First-principles data

We ran r2SCAN on ErScS3 in Pnma and found that its Er a-axis RMS displacement at 298 K is 0.079 angstrom, its RMS atomic displacement (Er, b axis, 298 K) is 0.125 angstrom, its u_rms,∥c(Er, 298 K) is 0.096 angstrom, its Sc a-axis RMS displacement at 298 K is 0.081 angstrom, its RMS atomic displacement (Sc, b axis, 298 K) is 0.088 angstrom and its u_rms,∥c(Sc, 298 K) is 0.091 angstrom.

We ran r2SCAN+U on La2CoGeO6 in P2_1/c and found that its La a-axis RMS displacement at 298 K is 0.070 angstrom, its RMS atomic displacement (La, b axis, 298 K) is 0.074 angstrom, its u_rms,∥c(La, 298 K) is 0.070 angstrom, its Co a-axis RMS displacement at 298 K is 0.064 angstrom, its RMS atomic displacement (Co, b axis, 298 K) is 0.066 angstrom and its u_rms,∥c(Co, 298 K) is 0.066 angstrom.

When Li4NH in I41/a is calculated with r2SCAN, the u_rms,∥c(Li, 298 K) is 0.123 angstrom, the √⟨u_⊥c²⟩ of Li at 298 K is 0.137 angstrom, the u_rms,∥c(N, 298 K) is 0.083 angstrom, the √⟨u_⊥c²⟩ of N at 298 K is 0.106 angstrom, the u_rms,∥c(H, 298 K) is 0.191 angstrom and the √⟨u_⊥c²⟩ of H at 298 K is 0.166 angstrom.

We ran r2SCAN on ScOF in P21/c and found that its F a-axis RMS displacement at 298 K is 0.088 angstrom, its RMS atomic displacement (F, b axis, 298 K) is 0.102 angstrom and its u_rms,∥c(F, 298 K) is 0.105 angstrom.

When LuCuO3 in Pnma is calculated with r2SCAN, the O a-axis RMS displacement at 298 K is 0.082 angstrom, the RMS atomic displacement (O, b axis, 298 K) is 0.070 angstrom and the u_rms,∥c(O, 298 K) is 0.073 angstrom.

When defect chalcopyrite ZnGa2Te4 is calculated with r2SCAN+rVV10, the u_rms,∥c(Zn, 298 K) is 0.125 angstrom, the √⟨u_⊥c²⟩ of Zn at 298 K is 0.121 angstrom, the u_rms,∥c(Ga, 298 K) is 0.108 angstrom, the √⟨u_⊥c²⟩ of Ga at 298 K is 0.114 angstrom, the u_rms,∥c(Te, 298 K) is 0.107 angstrom and the √⟨u_⊥c²⟩ of Te at 298 K is 0.109 angstrom.

When ReAlGe in I4mm is calculated with r2SCAN, the u_rms,∥c(Re, 298 K) is 0.048 angstrom, the √⟨u_⊥c²⟩ of Re at 298 K is 0.046 angstrom, the u_rms,∥c(Al, 298 K) is 0.057 angstrom, the √⟨u_⊥c²⟩ of Al at 298 K is 0.066 angstrom, the u_rms,∥c(Ge, 298 K) is 0.056 angstrom and the √⟨u_⊥c²⟩ of Ge at 298 K is 0.059 angstrom.

We ran r2SCAN on Sr2ZnZrS5 in Cmc21 and found that its Sr a-axis RMS displacement at 298 K is 0.088 angstrom, its RMS atomic displacement (Sr, b axis, 298 K) is 0.113 angstrom, its u_rms,∥c(Sr, 298 K) is 0.125 angstrom, its Zn a-axis RMS displacement at 298 K is 0.103 angstrom, its RMS atomic displacement (Zn, b axis, 298 K) is 0.145 angstrom and its u_rms,∥c(Zn, 298 K) is 0.114 angstrom.

We ran r2SCAN+rVV10 on RbMgAuSe2 in Cmme and found that its Au a-axis RMS displacement at 298 K is 0.188 angstrom, its RMS atomic displacement (Au, b axis, 298 K) is 0.145 angstrom, its u_rms,∥c(Au, 298 K) is 0.147 angstrom, its Se a-axis RMS displacement at 298 K is 0.153 angstrom, its RMS atomic displacement (Se, b axis, 298 K) is 0.139 angstrom and its u_rms,∥c(Se, 298 K) is 0.144 angstrom.

When Al11O15N in P1 is calculated with r2SCAN, the Al a-axis RMS displacement at 298 K is 0.057 angstrom, the RMS atomic displacement (Al, b axis, 298 K) is 0.055 angstrom, the u_rms,∥c(Al, 298 K) is 0.056 angstrom, the O a-axis RMS displacement at 298 K is 0.061 angstrom, the RMS atomic displacement (O, b axis, 298 K) is 0.061 angstrom and the u_rms,∥c(O, 298 K) is 0.061 angstrom.

When Li2CdSiO4 in Pmn2_1 is calculated with r2SCAN, the Li a-axis RMS displacement at 298 K is 0.105 angstrom, the RMS atomic displacement (Li, b axis, 298 K) is 0.102 angstrom, the u_rms,∥c(Li, 298 K) is 0.106 angstrom, the Cd a-axis RMS displacement at 298 K is 0.081 angstrom, the RMS atomic displacement (Cd, b axis, 298 K) is 0.105 angstrom and the u_rms,∥c(Cd, 298 K) is 0.098 angstrom.

When ordered Cs0.5Rb1.5MgPb in Pm is calculated with r2SCAN, the Mg a-axis RMS displacement at 298 K is 0.202 angstrom, the RMS atomic displacement (Mg, b axis, 298 K) is 0.171 angstrom, the u_rms,∥c(Mg, 298 K) is 0.203 angstrom, the Pb a-axis RMS displacement at 298 K is 0.213 angstrom, the RMS atomic displacement (Pb, b axis, 298 K) is 0.173 angstrom and the u_rms,∥c(Pb, 298 K) is 0.206 angstrom.

We ran r2SCAN on ordered Mg0.5Hg0.5S in R3m and found that its u_rms,∥c(Mg, 298 K) is 0.130 angstrom, its √⟨u_⊥c²⟩ of Mg at 298 K is 0.127 angstrom, its u_rms,∥c(Hg, 298 K) is 0.169 angstrom, its √⟨u_⊥c²⟩ of Hg at 298 K is 0.183 angstrom, its u_rms,∥c(S, 298 K) is 0.125 angstrom and its √⟨u_⊥c²⟩ of S at 298 K is 0.131 angstrom.

We ran r2SCAN on SmEr3S6 in P2_1/m and found that its S a-axis RMS displacement at 298 K is 0.085 angstrom, its RMS atomic displacement (S, b axis, 298 K) is 0.086 angstrom and its u_rms,∥c(S, 298 K) is 0.084 angstrom.

We ran r2SCAN+rVV10 on Mg4TeSe2S in P-4m2 and found that its u_rms,∥c(S, 298 K) is 0.119 angstrom and its √⟨u_⊥c²⟩ of S at 298 K is 0.106 angstrom.

When K3Tm(PO4)2 in P2_1/m is calculated with r2SCAN, the K a-axis RMS displacement at 298 K is 0.109 angstrom, the RMS atomic displacement (K, b axis, 298 K) is 0.120 angstrom, the u_rms,∥c(K, 298 K) is 0.104 angstrom, the Tm a-axis RMS displacement at 298 K is 0.080 angstrom, the RMS atomic displacement (Tm, b axis, 298 K) is 0.072 angstrom and the u_rms,∥c(Tm, 298 K) is 0.075 angstrom.

When K2AsH in Cmcm is calculated with r2SCAN+rVV10, the K a-axis RMS displacement at 298 K is 0.177 angstrom, the RMS atomic displacement (K, b axis, 298 K) is 0.171 angstrom, the u_rms,∥c(K, 298 K) is 0.171 angstrom, the As a-axis RMS displacement at 298 K is 0.166 angstrom, the RMS atomic displacement (As, b axis, 298 K) is 0.154 angstrom and the u_rms,∥c(As, 298 K) is 0.158 angstrom.

We ran r2SCAN+rVV10 on CdGa2Cl8 in C2/m and found that its Cd a-axis RMS displacement at 298 K is 0.159 angstrom, its RMS atomic displacement (Cd, b axis, 298 K) is 0.222 angstrom, its u_rms,∥c(Cd, 298 K) is 0.146 angstrom, its Ga a-axis RMS displacement at 298 K is 0.155 angstrom, its RMS atomic displacement (Ga, b axis, 298 K) is 0.182 angstrom and its u_rms,∥c(Ga, 298 K) is 0.143 angstrom.

When Y6MnSi2S14 in P3 is calculated with r2SCAN, the u_rms,∥c(S, 298 K) is 0.088 angstrom and the √⟨u_⊥c²⟩ of S at 298 K is 0.086 angstrom.

When HgMoO4 in C2/c is calculated with r2SCAN, the O a-axis RMS displacement at 298 K is 0.108 angstrom, the RMS atomic displacement (O, b axis, 298 K) is 0.115 angstrom and the u_rms,∥c(O, 298 K) is 0.113 angstrom.

When Sm3MnGaS7 in P6_3 is calculated with r2SCAN, the u_rms,∥c(S, 298 K) is 0.090 angstrom and the √⟨u_⊥c²⟩ of S at 298 K is 0.090 angstrom.

When BaCa2Ti2H14 in I4/mmm is calculated with r2SCAN, the u_rms,∥c(H, 298 K) is 0.146 angstrom and the √⟨u_⊥c²⟩ of H at 298 K is 0.150 angstrom.

When Y3InO6 in Cmc2_1 is calculated with r2SCAN, the Y a-axis RMS displacement at 298 K is 0.066 angstrom, the RMS atomic displacement (Y, b axis, 298 K) is 0.070 angstrom, the u_rms,∥c(Y, 298 K) is 0.065 angstrom, the In a-axis RMS displacement at 298 K is 0.091 angstrom, the RMS atomic displacement (In, b axis, 298 K) is 0.088 angstrom and the u_rms,∥c(In, 298 K) is 0.060 angstrom.

When Li6TeO6 in R-3 is calculated with r2SCAN, the u_rms,∥c(Li, 298 K) is 0.108 angstrom, the √⟨u_⊥c²⟩ of Li at 298 K is 0.122 angstrom, the u_rms,∥c(Te, 298 K) is 0.059 angstrom, the √⟨u_⊥c²⟩ of Te at 298 K is 0.063 angstrom, the u_rms,∥c(O, 298 K) is 0.085 angstrom and the √⟨u_⊥c²⟩ of O at 298 K is 0.086 angstrom.